DFT results

PBEsol on HSE06 geometries run on wurtzite GaN, As_N-Fe_Ga, charge +2, spin 5/2, about Cs symmetry, nucleus: Ga with 4 N at 1.95 to 1.96 Å, 5.81 Å from the atom with the most spin (remark: a state with opposed spins is lower; not HSE06's ground state; not a gapped ground state in this method; the isotropic part lacks core polarization) finished: isotropic hf interaction constant a of ⁶⁹Ga = -3.77 MHz, dipolar hyperfine coupling T(⁶⁹Ga) (A∥ = A_iso + 2T) = 0.21 MHz